Calculated properties

Within r²SCAN+rVV10, tetrakis(dimethylamido)hafnium adsorbed on a full inhibitor layer of 1,2,4-triazole (bound by triazole + OH* → C2H2N3* + H2O; 3.4 per nm²) on amorphous SiO2 with 4.1 OH/nm² (surface cell area 1.45 nm²) (remark: not checked against measurements; one patch of a glass that a learned potential made; the slab has a lower form) is found to have a molecular adsorption energy (negative if bound) of -1.06 eV.